Simulation summary

When Sr3MgO4 (Pm-3m) is calculated with LDA (remark: doubtful: the cell and its end members may not have kept one structure), the excess enthalpy over a mechanical mixture of Fm-3m SrO and Fm-3m MgO is 224.6 meV per atom.